compound, space group, system, functional, remark, result
nitrogen vacancy near the interface of (0001)-oriented GaN with HfO2, -, "interface 1: Ga-polar GaN(0001) against HfO2, site 1.5 Å into GaN with 4 Ga neighbours", HSE06, one site in one model; the defect moves or rebonds away from this site, "total spin moment in charge state +1 0.00 μ_B; d(Ga–Ga), shortest across the vacancy in the +1 charge state 3.23 Å"
monoclinic zirconium oxide, P21/c, "chlorine-for-oxygen substitution paired with a strontium-for-zirconium substitution, charge -2, spin 1/2, on the O site with 3 Zr at a mean 2.09 Å, about C1 symmetry, nucleus: O with 4 Zr at 2.13 to 2.23 Å, 2.15 Å from the atom with the most spin", PBEsol on HSE06 geometries, -, "¹⁷O isotropic hyperfine coupling constant 0.90 MHz; axial component of the ¹⁷O hyperfine tensor, (A∥ − A_iso)/2 -2.60 MHz; CQ(¹⁷O) -0.97 MHz; net spin within the atom's Voronoi cell 0.036 electrons"
α-cristobalite SiO2(101) slab bearing 4.9 single silanols (≡Si-OH) per square nanometer of surface, -, "band of the symmetric C-H stretch of CH3 bonded to C (2 modes per cell) at the reacting site after the step O-HfCl3* + iPrOH → O-HfCl2(OiPr)* + HCl (earlier: HfCl4 binds at O-H and loses Cl as HCl), A_cell = 1.6 nm²", rev-vdW-DF2, not checked against measurements; the product may have lower forms, IR intensity per cell from the dynamic dipole normal to the surface 4.1 km/mol
"(0001) surface of fluorinated α-Al2O3, 15.3 F atoms/nm²", -, "ligand transfer F* + SiFCl3 → Cl* + SiF2Cl2, which hands Cl to a top Al atom (originally bonded to 3 O and 3 F), A = 1.37 nm² per surface cell", HSE06-D3(BJ)//r²SCAN+rVV10, not checked against measurements, "adsorption energy of the unreacted molecule (negative = exothermic) -0.39 eV; energy of the separated products relative to the separated reactants, in the most stable surface configuration found 0.49 eV"
outward C diffusion at Ti5Si3(0001) (Si/Ti termination), -, "carbon at 2.1 atoms per nm², moving from its lowest energy minimum at depths of 2.15 to 4.3 Å to its lowest at depths up to 2.15 Å", rev-vdW-DF2 + harmonic transition-state theory, not checked against measurements, log₁₀ rate constant (s⁻¹) at 200 °C -23.0; log₁₀ rate constant (s⁻¹) at 300 °C -16.7; log₁₀ rate constant (s⁻¹) at 400 °C -12.2
isolated Zn adatom at the B-type step (triangular microfacet) on Cu(111), -, -, r²SCAN+rVV10, this method missed its lab check on metal adatoms, "adatom binding energy at the foot of the step, relative to the free atom (negative if bound) -2.156 eV"
amorphous In-Ga-Zn oxide (In:Ga:Zn = 2:1:3), -, "Zn atom (bonded to 4 O at 1.88 to 2.14 Å), defect-free, quenched sample 3", r²SCAN with semicore states, such values missed their lab check; a learned potential made the glass, electric quadrupole interaction constant C_Q(⁶⁷Zn) -29.6 MHz
TaC (tantalum monocarbide), Fm-3m, "unsupported Ø 0.42 nm nanowire with [110] axial orientation, made, wire stoichiometry Ta2C2, 4 atoms in the 1D unit cell", PBEsol on rescaled r²SCAN geometries, this method missed its lab check on elements' work functions; counted from a Fermi level inside its gap, WF 4.21 eV
SiHCl3* dissociation to SiCl3* + H* on the (112) face of Si-terminated tetragonal MoSi2 carrying 8.1 CO per nm², -, lateral cell area: 1.24 nm², RPBE//rev-vdW-DF2, "the surface itself rearranges; the layer rearranges into a lower form than its reference; an adsorbed state may be short-lived; the layer has a lower arrangement that the search missed; counts from the reactant's rearranged layer; the top may be too high, as its layer is in a higher form than the reactant's; may include a further rebuilding of the surface; only an estimate, as no saddle converged; the reactant is unbound in this method, so this means little", activation barrier relative to the adsorbed reactant 0.75 eV
non-crystalline InGaZnO4 formed by cooling at 3 kelvin per picosecond, -, "O atom (neighbours Ga at 1.88 Å (which has 4 O), Ga at 1.88 Å (5 O), In at 2.07 Å (5 O); 3.93 Å from the defect) at an O vacancy (charge 0; the missing O was bonded to 2 In, 1 Ga and 1 Zn; nearest metals Zn at 1.5 Å, In at 1.9 Å, Ga at 2.1 Å, In at 3.0 Å and Ga at 3.6 Å), broadening = 1 eV, energy calibrated to expt. ZnO peak", r²SCAN with a full core hole, such values missed their lab check; a learned potential made the glass; includes a lasting rearrangement of the glass, "photon energy at which the O K-edge absorption cross section first reaches 0.25 Mb 532.40 eV; O K-edge XAS centroid (528–548 eV) 538.64 eV; O K-edge XANES peak energy (peak 1 of 2) 533.5 eV; E_peak (O K-edge XAS, 2nd of 2 peaks) 536.9 eV"
reaction 5 AlH3(N(CH3)3)(g) + 2 NiCp(NO)(g) → Ni2Al3(s) + 2 AlCp(g) + 5 N(CH3)3(g) + 5/2 H2(g) + 2 NH3(g) + 2 H2O(g), -, -, r²SCAN+rVV10//rev-vdW-DF2, "this method missed its lab check, putting depositions too far uphill", reaction energy (electronic) -8.28 eV; Gibbs free energy of reaction at 200 °C and 1 bar partial pressure of each gas -11.73 eV; Gibbs free energy of reaction at 300 °C and 1 bar partial pressure of each gas -12.55 eV; Gibbs free energy of reaction at 400 °C and 1 bar partial pressure of each gas -13.38 eV
gaseous PtF3, -, name: platinum trifluoride, G0W0@ωB97X-D3(BJ)//ωB97X-D3(BJ), not checked against measurements, "BE of occupied level 7 (levels counted from the highest, degeneracies grouped) 14.5 eV; BE of occupied level 8 (levels counted from the highest, degeneracies grouped) 14.6 eV; BE of occupied level 9 (levels counted from the highest, degeneracies grouped) 15.5 eV; BE of occupied level 10 (levels counted from the highest, degeneracies grouped) 15.7 eV; BE of occupied level 11 (levels counted from the highest, degeneracies grouped) 15.8 eV; BE of occupied level 12 (levels counted from the highest, degeneracies grouped) 16.7 eV"